Computed values

Ti2CoPd5 [Cmcm] | r2SCAN | largest atomic magnetic moment 1.74 μ_B | magnetization 0.08 T | absolute spin polarisation at the Fermi level 73 % | energetic preference for ferromagnetism over the lowest-lying alternative ordering 33.8 meV per magnetic atom